DFT results

monoclinic CuTi₂O₅ in C2/c, (100) surface plane, terminated by CuO over O, from the bulk band edges by HSE06 -> electron affinity χ 3.75 eV